Calculated properties

ωB97M-V//ωB97X-D3(BJ) run on gas-phase dissociation SiMeI2⁺ → SiI2⁺ + CH3 (remark: not checked against measurements) finished: dissociation energy (T = 0 K) = 3.90 eV